1. CH3C(O)CHC(CH2)O* + O* → CH2C(O)CHC(CH2)O* + OH* on Ni(111): harmonic transition-state theory on rev-vdW-DF2 (remark: this method missed its lab check on barriers; the barrier may be too low, as DFT didn't follow the whole path) log10 of the forward rate constant in s⁻¹ (200 °C, per site at unit coverages) 3.2, log10 of the forward rate constant in s⁻¹ (300 °C, per site at unit coverages) 4.9, log10 of the forward rate constant in s⁻¹ (400 °C, per site at unit coverages) 6.0, log10 of the backward rate constant in s⁻¹ (300 °C, per site at unit coverages) 6.8
2. the reaction C2H2* → 2 CH* on Ru(0001) precovered with 3.9 O per nm², 1.02 nm² cell: harmonic transition-state theory on optB88-vdW//rev-vdW-DF2 (remark: the same calculation in rev-vdW-DF2 missed its lab check on clean surfaces' barriers) log10 of the forward rate constant in s⁻¹ (200 °C) 3.8, log10 of the forward rate constant in s⁻¹ (300 °C) 5.4, log10 of the forward rate constant in s⁻¹ (400 °C) 6.5, log10 of the backward rate constant in s⁻¹ (300 °C, per site at unit coverages) 5.4
3. reaction Al(CH3CH(CH2)CH3)2(CH3)* → Al(CH3CH(CH2)CH3)(CH3)* + CH3CH(CH2)CH3* on Al-terminated Al3Ti(110): harmonic transition-state theory on RPBE//rev-vdW-DF2 (remark: the reactant is unbound in this method, so this means little) log10 of the forward rate constant in s⁻¹ (200 °C) 8.8, log10 of the forward rate constant in s⁻¹ (300 °C) 9.4, log10 of the forward rate constant in s⁻¹ (400 °C) 9.9
4. elementary step IrO(CH2CHCHCH2)* + * → Ir(CH2CHCHCH2)* + O* on Ir(211): harmonic transition-state theory on RPBE//rev-vdW-DF2 (remark: the barrier may be far too high, as the path may not begin at the reactant's lowest pose) log10 of the forward rate constant in s⁻¹ (200 °C) 5.4, log10 of the forward rate constant in s⁻¹ (300 °C) 6.8, log10 of the forward rate constant in s⁻¹ (400 °C) 7.7, log10 of the backward rate constant in s⁻¹ (300 °C, per site at unit coverages) -0.2
5. SiH2F_ads → SiHF_ads + H_ads on silicon-terminated tetragonal MoSi2(112): harmonic transition-state theory on r²SCAN+rVV10//rev-vdW-DF2 (remark: the same calculation in rev-vdW-DF2 missed its lab check on barriers; the path may rise further; only an estimate, as no saddle converged) log10 of the forward rate constant in s⁻¹ (200 °C) 7.0, log10 of the forward rate constant in s⁻¹ (300 °C) 7.9, log10 of the forward rate constant in s⁻¹ (400 °C) 8.6, log10 of the backward rate constant in s⁻¹ (300 °C, per site at unit coverages) 4.6
6. WF6* + Si* → WF5* + SiF* on W(110): harmonic transition-state theory on r²SCAN+rVV10//rev-vdW-DF2 (remark: the same calculation in rev-vdW-DF2 missed its lab check on barriers; an adsorbed state has a lower form, perhaps behind a barrier) log10 of the forward rate constant in s⁻¹ (200 °C, per site at unit coverages) 4.4, log10 of the forward rate constant in s⁻¹ (300 °C, per site at unit coverages) 5.9, log10 of the forward rate constant in s⁻¹ (400 °C, per site at unit coverages) 7.0
7. reaction Al(acac)(CH3)* → Al(acac)* + CH3* on Mo(111), acac: acetylacetonate: harmonic transition-state theory on optB88-vdW//rev-vdW-DF2 (remark: the same calculation in rev-vdW-DF2 missed its lab check on barriers) log10 of the forward rate constant in s⁻¹ (200 °C) 6.3, log10 of the forward rate constant in s⁻¹ (300 °C) 7.4, log10 of the forward rate constant in s⁻¹ (400 °C) 8.2, log10 of the backward rate constant in s⁻¹ (300 °C, per site at unit coverages) 8.4
8. Al(CH3)2ClF* → Al(CH3)ClF* + CH3* on the Al-terminated γ-TiAl (110) surface: harmonic transition-state theory on rev-vdW-DF2 (remark: this method missed its lab check on barriers) log10 of the forward rate constant in s⁻¹ (200 °C) 3.0, log10 of the forward rate constant in s⁻¹ (300 °C) 4.5, log10 of the forward rate constant in s⁻¹ (400 °C) 5.5, log10 of the backward rate constant in s⁻¹ (300 °C, per site at unit coverages) 4.2
9. the reaction CH3C(CH2)OH* → CH3C(CH)OH* + H* on Ru/Si-terminated CsCl-type RuSi(110): harmonic transition-state theory on rev-vdW-DF2 (remark: this method missed its lab check on barriers) log10 of the forward rate constant in s⁻¹ (200 °C) 3.5, log10 of the forward rate constant in s⁻¹ (300 °C) 5.0, log10 of the forward rate constant in s⁻¹ (400 °C) 6.1, log10 of the backward rate constant in s⁻¹ (300 °C, per site at unit coverages) 7.3, log10 of the reaction probability per collision from the gas (300 °C) -4.3
10. dissociation of adsorbed CHCHCHCHCH into adsorbed CHCHCHCCH and H on the Co/Si-terminated CoSi(100) surface: harmonic transition-state theory on rev-vdW-DF2 (remark: this method missed its lab check on barriers) log10 of the forward rate constant in s⁻¹ (200 °C) 5.4, log10 of the forward rate constant in s⁻¹ (300 °C) 6.8, log10 of the forward rate constant in s⁻¹ (400 °C) 7.7, log10 of the backward rate constant in s⁻¹ (300 °C, per site at unit coverages) 10.4
11. surface reaction CH3C(O)2CC(CH2)O_ads → CH3C(O)O_ads + CH2C(C)O_ads over Rh(211): harmonic transition-state theory on r²SCAN+rVV10//rev-vdW-DF2 (remark: the same calculation in rev-vdW-DF2 missed its lab check on barriers; the slab's lower magnetic state isn't used) log10 of the forward rate constant in s⁻¹ (200 °C) 7.4, log10 of the forward rate constant in s⁻¹ (300 °C) 8.5, log10 of the forward rate constant in s⁻¹ (400 °C) 9.2, log10 of the backward rate constant in s⁻¹ (300 °C, per site at unit coverages) -5.9
12. surface reaction Al(CH3CH(CH2)CH3)3(ads) + CuCl(ads) → Al(CH3CH(CH2)CH3)3Cl(ads) + Cu(ads) on θ-CuAl2(001) with Al termination: harmonic transition-state theory on rev-vdW-DF2 (remark: this method missed its lab check on barriers; only an estimate, as no saddle converged; further bonds break past the saddle) log10 of the forward rate constant in s⁻¹ (200 °C, per site at unit coverages) 1.2, log10 of the forward rate constant in s⁻¹ (300 °C, per site at unit coverages) 3.0, log10 of the forward rate constant in s⁻¹ (400 °C, per site at unit coverages) 4.2
13. reaction Ti(CH3CH(CH3)O)2* + H* → Ti(CH3CH(CH3)O)* + CH3CH(CH3)OH* on Si-terminated C54-TiSi2(111): harmonic transition-state theory on optB88-vdW//rev-vdW-DF2 (remark: the same calculation in rev-vdW-DF2 missed its lab check on barriers; the saddle is only one stage's, and another may be higher; DFT didn't follow the whole path) log10 of the forward rate constant in s⁻¹ (200 °C, per site at unit coverages) 0.1, log10 of the forward rate constant in s⁻¹ (300 °C, per site at unit coverages) 2.5, log10 of the forward rate constant in s⁻¹ (400 °C, per site at unit coverages) 4.1, log10 of the backward rate constant in s⁻¹ (300 °C, per site at unit coverages) 11.2
14. surface decomposition of SiCl2I* to SiCl2* + I* on the Si termination of TaSi2(10-12): harmonic transition-state theory on RPBE//rev-vdW-DF2 log10 of the forward rate constant in s⁻¹ (200 °C) 11.5, log10 of the forward rate constant in s⁻¹ (300 °C) 11.7, log10 of the forward rate constant in s⁻¹ (400 °C) 11.9
15. the reaction SiH3SiH2* → SiH3* + SiH2* on Si-terminated MnP-type RhSi(011) (axes b < a < c): harmonic transition-state theory on optB88-vdW//rev-vdW-DF2 (remark: the same calculation in rev-vdW-DF2 missed its lab check on barriers; an adsorbate has partly split; the saddle has no imaginary mode on a rigid slab; the saddle is mainly another motion than the bond's breaking) log10 of the forward rate constant in s⁻¹ (200 °C) 8.1, log10 of the forward rate constant in s⁻¹ (300 °C) 9.0, log10 of the forward rate constant in s⁻¹ (400 °C) 9.5
16. the reaction Ni(CH3CH(CH3)NC(CH2)NCH(CH3)CH3)(iPr-amd)* → Ni(iPr-amd)* + CH3CH(CH3)NC(CH2)NCH(CH3)CH3* on Ni/Si-terminated NiSi(111), iPr-amd: N,N'-diisopropylacetamidinate: harmonic transition-state theory on RPBE//rev-vdW-DF2 (remark: the barrier may be far too high, as the path may not begin at the reactant's lowest pose) log10 of the forward rate constant in s⁻¹ (200 °C) 11.4, log10 of the forward rate constant in s⁻¹ (300 °C) 11.9, log10 of the forward rate constant in s⁻¹ (400 °C) 12.2, log10 of the backward rate constant in s⁻¹ (300 °C, per site at unit coverages) -7.7
17. reaction Ni(CH2CHCH2)(Cp)* → Ni(CH2CCH2)(Cp)* + H* on Ni-terminated δ-Ni2Si(100) (axes b < a < c): harmonic transition-state theory on r²SCAN+rVV10//rev-vdW-DF2 (remark: the same calculation in rev-vdW-DF2 missed its lab check on barriers; the barrier may be too low, as DFT didn't follow the whole path; DFT didn't follow the whole path) log10 of the forward rate constant in s⁻¹ (200 °C) -1.2, log10 of the forward rate constant in s⁻¹ (300 °C) 1.3, log10 of the forward rate constant in s⁻¹ (400 °C) 3.1, log10 of the backward rate constant in s⁻¹ (300 °C, per site at unit coverages) 3.5, log10 of the reaction probability per collision from the gas (300 °C) 0.0
18. surface decomposition of RuHF4* to RuF4* + H* on the Al termination of RuAl(100): harmonic transition-state theory on optB88-vdW//rev-vdW-DF2 (remark: the same calculation in rev-vdW-DF2 missed its lab check on barriers) log10 of the forward rate constant in s⁻¹ (200 °C) 6.7, log10 of the forward rate constant in s⁻¹ (300 °C) 7.8, log10 of the forward rate constant in s⁻¹ (400 °C) 8.6, log10 of the backward rate constant in s⁻¹ (300 °C, per site at unit coverages) 4.9
19. Ti(NH)I2* + H* -> Ti(NH)I* + HI* on N/Ti-terminated TiN (100): harmonic transition-state theory on rev-vdW-DF2 (remark: this method missed its lab check on barriers; only an estimate, as no saddle converged) log10 of the forward rate constant in s⁻¹ (200 °C, per site at unit coverages) -8.1, log10 of the forward rate constant in s⁻¹ (300 °C, per site at unit coverages) -4.3, log10 of the forward rate constant in s⁻¹ (400 °C, per site at unit coverages) -1.7, log10 of the backward rate constant in s⁻¹ (300 °C, per site at unit coverages) 12.9
20. reaction Al(C2H5)(acac)* → Al(acac)* + C2H5* on Al/Co-terminated CoAl(110), acac: acetylacetonate: harmonic transition-state theory on RPBE//rev-vdW-DF2 (remark: the program warned about an electronic state) log10 of the forward rate constant in s⁻¹ (200 °C) 13.0, log10 of the forward rate constant in s⁻¹ (300 °C) 13.1, log10 of the forward rate constant in s⁻¹ (400 °C) 13.1
21. CH3CH(CH2)NC(CH3)O* + O* → CH3CH(CH)NC(CH3)O* + OH* on Co(0001): harmonic transition-state theory on RPBE//rev-vdW-DF2 log10 of the forward rate constant in s⁻¹ (200 °C, per site at unit coverages) 3.4, log10 of the forward rate constant in s⁻¹ (300 °C, per site at unit coverages) 5.2, log10 of the forward rate constant in s⁻¹ (400 °C, per site at unit coverages) 6.4, log10 of the backward rate constant in s⁻¹ (300 °C, per site at unit coverages) 5.6
22. the reaction C2H5* → CH3* + CH2* on Hf/N-terminated HfN(100): harmonic transition-state theory on rev-vdW-DF2 (remark: this method missed its lab check on barriers; the program warned about an electronic state) log10 of the forward rate constant in s⁻¹ (200 °C) -5.8, log10 of the forward rate constant in s⁻¹ (300 °C) -2.5, log10 of the forward rate constant in s⁻¹ (400 °C) -0.1, log10 of the backward rate constant in s⁻¹ (300 °C, per site at unit coverages) -0.5
23. the reaction CH2C(O)CHNCH2O* + O* → CH2C(O)CHNCHO* + OH* on Cu(111): harmonic transition-state theory on RPBE//rev-vdW-DF2 log10 of the forward rate constant in s⁻¹ (200 °C, per site at unit coverages) 5.3, log10 of the forward rate constant in s⁻¹ (300 °C, per site at unit coverages) 6.7, log10 of the forward rate constant in s⁻¹ (400 °C, per site at unit coverages) 7.7, log10 of the backward rate constant in s⁻¹ (300 °C, per site at unit coverages) 2.3
24. reaction Al(acac)* → Al* + acac* on Al/Ni-terminated NiAl(110), acac: acetylacetonate: harmonic transition-state theory on optB88-vdW//rev-vdW-DF2 (remark: the same calculation in rev-vdW-DF2 missed its lab check on barriers) log10 of the forward rate constant in s⁻¹ (200 °C) -3.5, log10 of the forward rate constant in s⁻¹ (300 °C) -0.6, log10 of the forward rate constant in s⁻¹ (400 °C) 1.4, log10 of the backward rate constant in s⁻¹ (300 °C, per site at unit coverages) 11.3
25. SiIN(CH3)2(ads) → N(CH3)2(ads) + SiI(ads) on NbSi2(10-12) with Si termination: harmonic transition-state theory on rev-vdW-DF2 (remark: this method missed its lab check on barriers) log10 of the forward rate constant in s⁻¹ (200 °C) 9.4, log10 of the forward rate constant in s⁻¹ (300 °C) 10.2, log10 of the forward rate constant in s⁻¹ (400 °C) 10.7
26. reaction Co(NO)* → Co* + NO* on Si-terminated CoSi2(111) precovered with 2.7 Co per nm², lateral cell area: 1.12 nm²: harmonic transition-state theory on optB88-vdW//rev-vdW-DF2 (remark: the same calculation in rev-vdW-DF2 missed its lab check on clean surfaces' barriers; the program warned about an electronic state) log10 of the forward rate constant in s⁻¹ (200 °C) -2.3, log10 of the forward rate constant in s⁻¹ (300 °C) 0.3, log10 of the forward rate constant in s⁻¹ (400 °C) 2.2, log10 of the backward rate constant in s⁻¹ (300 °C, per site at unit coverages) -0.4
27. surface decomposition of SiHF3* to SiHF2* + F* on the Si termination of Mo3Si(110): harmonic transition-state theory on r²SCAN+rVV10//rev-vdW-DF2 (remark: the same calculation in rev-vdW-DF2 missed its lab check on barriers) log10 of the forward rate constant in s⁻¹ (200 °C) 3.8, log10 of the forward rate constant in s⁻¹ (300 °C) 5.4, log10 of the forward rate constant in s⁻¹ (400 °C) 6.6, log10 of the backward rate constant in s⁻¹ (300 °C, per site at unit coverages) 6.7, log10 of the reaction probability per collision from the gas (300 °C) -3.2
28. splitting of surface-bound HCN into surface-bound CH and one nitrogen adatom on the (001) face of beta-Mo2N terminated by molybdenum and nitrogen: harmonic transition-state theory on RPBE//rev-vdW-DF2 log10 of the forward rate constant in s⁻¹ (200 °C) -2.8, log10 of the forward rate constant in s⁻¹ (300 °C) 0.0, log10 of the forward rate constant in s⁻¹ (400 °C) 2.0, log10 of the backward rate constant in s⁻¹ (300 °C, per site at unit coverages) -8.5, log10 of the reaction probability per collision from the gas (300 °C) -3.7
29. the reaction SiF3N(CH3)2* → N(CH3)2* + SiF3* on Si-terminated NiSi2(111): harmonic transition-state theory on r²SCAN+rVV10//rev-vdW-DF2 (remark: the same calculation in rev-vdW-DF2 missed its lab check on barriers) log10 of the forward rate constant in s⁻¹ (200 °C) 3.9, log10 of the forward rate constant in s⁻¹ (300 °C) 5.0, log10 of the forward rate constant in s⁻¹ (400 °C) 5.8, log10 of the backward rate constant in s⁻¹ (300 °C, per site at unit coverages) -0.1, log10 of the reaction probability per collision from the gas (300 °C) -7.6
30. reaction between adsorbed Al(CH3CH(CH2)CH3)2 and adsorbed TaBr5 yielding Al(CH3CH(CH2)CH3)2Br and TaBr4 adsorbates on aluminum-terminated Al3Ta(110): harmonic transition-state theory on optB88-vdW//rev-vdW-DF2 (remark: the same calculation in rev-vdW-DF2 missed its lab check on barriers; a lower minimum lies just before the saddle) log10 of the forward rate constant in s⁻¹ (200 °C, per site at unit coverages) 12.5, log10 of the forward rate constant in s⁻¹ (300 °C, per site at unit coverages) 12.4, log10 of the forward rate constant in s⁻¹ (400 °C, per site at unit coverages) 12.3
31. SiH3CH2CHCH2* → CH2CHCH2* + SiH3* on Si-terminated PtSi(011) (lattice parameters b < a < c): harmonic transition-state theory on r²SCAN+rVV10//rev-vdW-DF2 (remark: the same calculation in rev-vdW-DF2 missed its lab check on barriers) log10 of the forward rate constant in s⁻¹ (200 °C) 1.3, log10 of the forward rate constant in s⁻¹ (300 °C) 3.4, log10 of the forward rate constant in s⁻¹ (400 °C) 4.9, log10 of the backward rate constant in s⁻¹ (300 °C, per site at unit coverages) -3.0, log10 of the reaction probability per collision from the gas (300 °C) 0.0